Computed values

cubic GaN [F$\bar{4}$3m, cubic], (111) lamella of four hexagonal-stacked layers, for the pair of bounding faces | LDA on r²SCAN geometries | fault-induced potential step ΔV (electron potential energy), crossing towards the cation face 0.325 eV
InSb [F-43m], coherent twin boundary on (111), a rotation twin, under 3% tensile strain along the plane's normal, counting the work against that constant stress | PBEsol on r²SCAN geometries | fault-induced potential step ΔV (electron potential energy), crossing towards the cation face -0.004 eV
SiC [P63mc], double Shockley stacking fault (6,2) on (0001), 4H polytype, Zhdanov numbers counted towards the Si face | LDA on r²SCAN geometries | fault-induced potential step ΔV (electron potential energy), crossing towards the cation face -0.251 eV
cubic CdS [F$\bar{4}$3m, cubic], (111) coherent twin boundary, ortho-twin | PBEsol on r²SCAN geometries | fault-induced potential step ΔV (electron potential energy), crossing towards the cation face 0.033 eV
cubic AlSb [F$\bar{4}$3m, cubic], ISF lying in the (111) plane, ε$_{xx}$ = ε$_{yy}$ = −2%, with x and y in the plane | HSE06 on r²SCAN geometries | fault-induced potential step ΔV (electron potential energy), crossing towards the cation face 0.001 eV
cubic ZnS [F$\bar{4}$3m, cubic], twin lamella with a thickness of 3d (d = interplanar spacing) on (111), for the pair of bounding faces | LDA on r²SCAN geometries | fault-induced potential step ΔV (electron potential energy), crossing towards the cation face 0.005 eV
cubic ZnTe [F$\bar{4}$3m, cubic], ISF lying in the (111) plane, ε$_{xx}$ = ε$_{yy}$ = −2%, with x and y in the plane | LDA on r²SCAN geometries | fault-induced potential step ΔV (electron potential energy), crossing towards the cation face -0.035 eV
ZnSe [F-43m], extrinsic stacking fault on (111) | LDA on r²SCAN geometries | fault-induced potential step ΔV (electron potential energy), crossing towards the cation face 0.001 eV
cubic BAs [F$\bar{4}$3m, cubic], (111) ESF | HSE06 on r²SCAN geometries | fault-induced potential step ΔV (electron potential energy), crossing towards the cation face -0.063 eV
hexagonal AlN [P6$_3$mc, hexagonal], deformation-type intrinsic stacking fault (I2) on (0001), ε$_⊥$ = +3% (tension positive), energies as enthalpies at the resulting constant normal stress | HSE06 on r²SCAN geometries | fault-induced potential step ΔV (electron potential energy), crossing towards the cation face -0.414 eV
cubic InAs [F$\bar{4}$3m, cubic], ISF lying in the (111) plane, in-plane biaxial strain of +2% (positive = tensile) | LDA on r²SCAN geometries | fault-induced potential step ΔV (electron potential energy), crossing towards the cation face 0.030 eV
InP [P63mc], I1 stacking fault on (0001) | LDA on r²SCAN geometries | fault-induced potential step ΔV (electron potential energy), crossing towards the cation face -0.009 eV